Computed values

Within PET-OMAD-S+D3(BJ) (machine-learned potential), InGaZnO4 in R3m (+2% uniaxial strain along [0001]) is found to have a mean lattice thermal conductivity at 300 K of 18.78 W/(m K), a lattice thermal conductivity across the c axis at 300 K of 22.91 W/(m K), a lattice thermal conductivity along the c axis at 300 K of 10.51 W/(m K) and a mean lattice thermal conductivity at 300 K with a single isotope of each element of 19.25 W/(m K).
AlRuTa in I4mm (on the lattice of MoRuAl) was studied in MS2, where its density of states within about 0.2 eV of the Fermi level equals 0.620 states/eV per atom and its mean Fermi velocity equals 3.181 10⁵ m/s.